| Compound | Symmetry | Theory | Result |
|---|---|---|---|
| FeMnAs | P6̄2m, No. 189 | r2SCAN meta-GGA | r²SCAN-calculated μ_0M_s 1.42 T; magnetocrystalline anisotropy field from self-consistent r2SCAN calculations -0.7 T; (BH)max upper limit (r2SCAN, self-consistent) 0 kJ/m³; self-consistent magnetic hardness factor κ at the r2SCAN level 0.00 |
| Li2FeInO4 | I-4m2 | r2SCAN meta-GGA | r²SCAN-calculated μ_0M_s 0.00 T |